We ran ωB97M-V//r2SCAN+rVV10 on the reaction [C2H3O2]* + MoO2Cl2 → Cl* + [C2H3O2]MoO2Cl at a full inhibitor layer of acetic acid (bound by AcOH + OH* → C2H3O2* + H2O; 0.7 per nm²) on methylated amorphous SiO2 (a model of SiOCH), with 2.8 Si-CH3 and 1.4 OH per nm² (1.45 nm² cell) (remark: not checked against measurements; an unconfirmed saddle; one patch of a glass that a learned potential made; the slab may have a lower form) and found that its transition-state energy (relative to the separated reactants) is 0.83 eV and its activation barrier (from the adsorbed state) is 1.43 eV.